Computed values

Compound	Space group	Case	Method	Remark	Result
low quartz (silicon dioxide)	-	Hᵢ–B(Si), charge +1, spin 1/2, about C1 symmetry, nucleus: O with 1 B at 1.41 Å and 1 Si at 1.65 Å, 2.24 Å from the atom with the most spin	DD-PBE0 on HSE06 geometries	HSE06, which gave the structure, may spread the hole too far	isotropic ¹⁷O hyperfine coupling a -29.7 MHz; axial ¹⁷O hyperfine coupling b (A∥ = a + 2b) -45.1 MHz; quadrupole coupling eQVzz/h of ¹⁷O 6.78 MHz; net spin on the atom (in its Voronoi cell) 0.257 electrons
corundum (aluminium oxide)	-	Oᵢ, charge +1, spin 1/2, about C1 symmetry, nucleus: O with 4 Al at 1.87 to 2.03 Å, 3.47 Å from the atom with the most spin	r2SCAN on HSE06 geometries	in a test radical the isotropic part was over 25% off the all-electron value	isotropic ¹⁷O hyperfine coupling a -7.46 MHz; axial ¹⁷O hyperfine coupling b (A∥ = a + 2b) -4.41 MHz
m-hafnium dioxide	-	Ru(Hf), charge +2, spin 1, about C1 symmetry, nucleus: O with 1 Ru at 2.11 Å, 3 Hf at 2.21 to 2.29 Å and 2 O at 2.38 to 2.39 Å, 2.11 Å from the atom with the most spin	HSE06	-	isotropic ¹⁷O hyperfine coupling a 2.88 MHz; axial ¹⁷O hyperfine coupling b (A∥ = a + 2b) 5.60 MHz; quadrupole coupling eQVzz/h of ¹⁷O -7.34 MHz; field-gradient asymmetry η 0.10; net spin on the atom (in its Voronoi cell) -0.044 electrons; net s spin on the atom (in its PAW sphere) -0.001 electrons
wurtzite zinc(II) oxide	P6₃mc	V(O)–V(O), charge +1, spin 1/2, about C1 symmetry, nucleus: O with 4 Zn at 1.95 to 1.99 Å, 1.95 Å from the atom with the most spin	r2SCAN on HSE06 geometries	this charge is never the stable one; in a test radical the isotropic part was over 25% off the all-electron value	isotropic ¹⁷O hyperfine coupling a -15.4 MHz; axial ¹⁷O hyperfine coupling b (A∥ = a + 2b) -3.99 MHz
Si2N2O	Cmc21	C on N's site next to a vacancy of N, charge +3, spin 1/2, about C1 symmetry, nucleus: O with 2 Si at 1.61 to 1.64 Å, 2.76 Å from the atom with the most spin	PBEsol on HSE06 geometries	-	isotropic ¹⁷O hyperfine coupling a -15.9 MHz; axial ¹⁷O hyperfine coupling b (A∥ = a + 2b) -4.49 MHz; quadrupole coupling eQVzz/h of ¹⁷O -4.91 MHz; net spin on the atom (in its Voronoi cell) 0.029 electrons
MgO	Fm-3m	vacancy of Mg next to interstitial H, charge 0, spin 1/2, about C4v symmetry, nucleus: O with 6 Mg at 2.08 to 2.15 Å, 2.94 Å from the atom with the most spin, mean of 4 alike	HSE06	HSE06, which gave the structure, may spread the hole too far	isotropic ¹⁷O hyperfine coupling a -2.18 MHz; axial ¹⁷O hyperfine coupling b (A∥ = a + 2b) -5.03 MHz; quadrupole coupling eQVzz/h of ¹⁷O -0.72 MHz; field-gradient asymmetry η 0.61; net spin on the atom (in its Voronoi cell) 0.027 electrons; net s spin on the atom (in its PAW sphere) 0.001 electrons
monoclinic ordered Hf₀.₅Zr₀.₅O₂	Pc	V(O)–N(O), polar orthorhombic phase, Hf and Zr in alternate (001) planes, charge 0, spin 1/2, on the O site with 1 Hf and 2 Zr at a mean 2.11 Å and the O site with 2 Hf and 2 Zr at a mean 2.19 Å, about C1 symmetry, nucleus: O with 2 Hf at 2.04 to 2.13 Å and 1 Zr at 2.16 Å, 3.19 Å from the atom with the most spin	PBEsol on HSE06 geometries	-	isotropic ¹⁷O hyperfine coupling a -10.7 MHz; axial ¹⁷O hyperfine coupling b (A∥ = a + 2b) -3.48 MHz; quadrupole coupling eQVzz/h of ¹⁷O 1.15 MHz; net spin on the atom (in its Voronoi cell) 0.047 electrons
anatase TiO2	I41/amd	Al on Ti's site, charge +1, spin 1, about Cs symmetry, nucleus: O with 3 Ti at 1.91 to 2.00 Å, 2.73 Å from the atom with the most spin, mean of 2 alike	r2SCAN on HSE06 geometries	a lower, rearranged state exists; in a test radical the isotropic part was over 25% off the all-electron value	isotropic ¹⁷O hyperfine coupling a -5.03 MHz; axial ¹⁷O hyperfine coupling b (A∥ = a + 2b) -3.61 MHz
monoclinic IGZO	P2/m	Hᵢ–Li(Zn), Ga and Zn ordered in rows, charge +1, spin 1/2, about C1 symmetry, nucleus: O with 2 Ga at 1.91 to 2.11 Å and 2 Zn at 1.97 to 2.02 Å, 2.65 Å from the atom with the most spin	DD-PBE0 on HSE06 geometries	-	isotropic ¹⁷O hyperfine coupling a -7.96 MHz; axial ¹⁷O hyperfine coupling b (A∥ = a + 2b) -10.3 MHz; quadrupole coupling eQVzz/h of ¹⁷O -2.34 MHz; net spin on the atom (in its Voronoi cell) 0.056 electrons
c-boron nitride	-	O(N), charge 0, spin 1/2, about Td symmetry, nucleus: O with 4 B at 1.65 Å, part of the defect, 1.65 Å from the atom with the most spin	r2SCAN on HSE06 geometries	this charge is never the stable one; may not be the lowest state of this charge; not fully relaxed; the cell is far too small for this state; in a test radical the isotropic part was over 25% off the all-electron value	isotropic ¹⁷O hyperfine coupling a -176 MHz; axial ¹⁷O hyperfine coupling b (A∥ = a + 2b) 0.00 MHz
tetragonal hafnium orthosilicate	I4₁/amd	Al(Si), charge +1, spin 1, about C2 symmetry, nucleus: O with 1 Si at 1.63 Å and 2 Hf at 2.11 to 2.32 Å, 2.79 Å from the atom with the most spin, mean of 2 alike	r2SCAN on HSE06 geometries	a lower, rearranged state exists; in a test radical the isotropic part was over 25% off the all-electron value	isotropic ¹⁷O hyperfine coupling a -3.23 MHz; axial ¹⁷O hyperfine coupling b (A∥ = a + 2b) -3.65 MHz
monoclinic zirconium oxide	-	Nᵢ, charge -2, spin 1/2, about C1 symmetry, nucleus: O with 3 Zr at 2.05 to 2.19 Å and 1 N at 2.20 Å, 2.2 Å from the atom with the most spin	r2SCAN on HSE06 geometries	this charge is never the stable one; in a test radical the isotropic part was over 25% off the all-electron value	isotropic ¹⁷O hyperfine coupling a -51.1 MHz; axial ¹⁷O hyperfine coupling b (A∥ = a + 2b) -29.5 MHz
zinc-blende gallium(III) phosphide	-	O(P), charge 0, spin 1/2, about C3v symmetry, nucleus: O with 3 Ga at 2.00 Å, part of the defect, 2.9 Å from the atom with the most spin	PBEsol on HSE06 geometries	-	isotropic ¹⁷O hyperfine coupling a -195 MHz; axial ¹⁷O hyperfine coupling b (A∥ = a + 2b) -6.04 MHz; quadrupole coupling eQVzz/h of ¹⁷O 5.95 MHz; net spin on the atom (in its Voronoi cell) 0.099 electrons
bixbyite indium sesquioxide	-	N(O)–N(O), charge +1, spin 1/2, about C2 symmetry, nucleus: O with 4 In at 2.12 to 2.27 Å, 3.28 Å from the atom with the most spin, mean of 2 alike	PBEsol on HSE06 geometries	-	isotropic ¹⁷O hyperfine coupling a -12.1 MHz; axial ¹⁷O hyperfine coupling b (A∥ = a + 2b) -3.17 MHz; quadrupole coupling eQVzz/h of ¹⁷O -1.45 MHz; net spin on the atom (in its Voronoi cell) 0.021 electrons
rutile SnO2	P42/mnm	N on O's site, charge 0, spin 1/2, about C2v symmetry, nucleus: O with 3 Sn at 2.06 to 2.07 Å, 2.93 Å from the atom with the most spin, mean of 4 alike, the higher in isotropic coupling's size of 2 such	HSE06	-	isotropic ¹⁷O hyperfine coupling a -2.64 MHz; axial ¹⁷O hyperfine coupling b (A∥ = a + 2b) -2.41 MHz; quadrupole coupling eQVzz/h of ¹⁷O 6.50 MHz; field-gradient asymmetry η 0.08; net spin on the atom (in its Voronoi cell) 0.012 electrons; net p spin on the atom (in its PAW sphere) 0.010 electrons